Computed values

ordered Cd0.2Zn0.8Se in I-4m2, No. 119, interstitial Se (Se_i) diffusion, path: the easiest that leads in all three directions
functional: r2SCAN on a learned potential's paths
energy barrier for 3D migration: 0.83 eV

AgCuHgSiS4(112) slab in I-4, No. 82, terminated by half a layer of S, with S and AgCuHgSi beneath, from the bulk band edges
functional: r2SCAN
ionization potential (IP): 5.94 eV

chalcopyrite zinc tin nitride, Sn_Zn defect
functional: r2SCAN with HSE06 band edges
remark: further charges may be stable
E(2+/1+) - E_VBM: 1.14 eV
E_CBM - E(2+/1+): 0.03 eV
E_CBM - E(1+/0): 0.01 eV

SrBi6O4(PO4)4 in P-1, No. 2, H_i defect
functional: HSE06
E(1+/1−) - E_VBM: 3.70 eV
E_CBM - E(1+/1−): 1.23 eV

CuAuSeS3 in P21/m, (10-1) surface, ending in Se over 2 S, from the bulk band edges
functional: HSE06
CBM depth below vacuum: 4.95 eV

rock-salt strontium monoselenide, Br_Se defect
functional: r2SCAN+rVV10 with HSE06 band edges
remark: further charges may be stable
E(1+/0) - E_VBM: 3.02 eV
E_CBM - E(1+/0): 0.05 eV

ZrO2 (zirconium(IV) oxide) in P4_2/nmc, No. 137, Pd_i defect
functional: DD-RSH-CAM
remark: further charges may be stable
E(4+/2+) - E_VBM: 2.46 eV
E_CBM - E(4+/2+): 4.19 eV
E(2+/1+) - E_VBM: 3.42 eV
E_CBM - E(2+/1+): 3.24 eV
E(1+/0) - E_VBM: 3.92 eV
E_CBM - E(1+/0): 2.74 eV

CuAl2-type Ta2Ni(101) slab, Ta-terminated, with Ni beneath
functional: r2SCAN
work function Φ: 4.33 eV

wurtz-kesterite Ag2CdSnS4
functional: r2SCAN+rVV10
energy above the convex hull: 6 meV atom⁻¹
atomisation energy per atom: 3.37 eV atom⁻¹
calculated density: 4.93 g cm⁻³
ΔE_f with SOC: -0.438 eV atom⁻¹
measured: Ag2CdSnS4 (orthorhombic): density = 4.9521 g/cm³ (X-ray density); Ag2CdSnS4 (phase not stated): formation enthalpy = -383.3 kJ/mol (298 K)

wurtzite magnesium selenide, Al_Mg defect, at the allowed chemical potentials that minimize its formation energy
functional: r2SCAN+rVV10 with HSE06 band edges
remark: further charges may be stable
formation energy at the VBM for charge state +1: -2.13 eV
formation energy at the VBM for charge state -1: 5.14 eV

Ag2ZnGeTe4(001) slab in I-4, No. 82, terminated by half a layer of AgZn, with 2 Te beneath, from the bulk band edges
functional: r2SCAN+rVV10
CBM depth below vacuum: 3.87 eV

Ba2Ir3PdSb4 in P-4m2, (001) surface, ending in Ba over Ir
functional: r2SCAN
work function Φ: 1.85 eV

PtSnSe in Pca2_1, No. 29, Cl_Se defect
functional: DD-RSH-CAM
remark: further charges may be stable
E(1+/0) - E_VBM: 0.46 eV
E_CBM - E(1+/0): 0.00 eV

Li3BO3 (trilithium borate) in P2_1/c, No. 14, H_i defect
functional: r2SCAN with HSE06 band edges
E(1+/1−) - E_VBM: 3.98 eV
E_CBM - E(1+/1−): 3.29 eV

InGaZnO4 in P2/m, Sn on In's site next to a vacancy of Zn, an ordered alloy
functional: HSE06
remark: Sn_In–v_Zn can rearrange into a lower defect
metastable E(0/1−) - E_VBM: 0.83 eV
metastable E_CBM - E(0/1−): 2.15 eV

Mg2ZnTe3 in Cc, Mg vacancy, site 4a at 0 0.08 0
functional: r2SCAN+rVV10 with HSE06 band edges
number of unpaired electrons in the -1 charge state: 1
number of unpaired electrons in the -2 charge state: 0.00